Calculated properties

LiCuScF6 (P42nm)
functional: r2SCAN shifted to the HSE06 gap
refractive index at 589 nm (E ⊥ c): 1.48
refractive index at 589 nm for light polarized along c: 1.49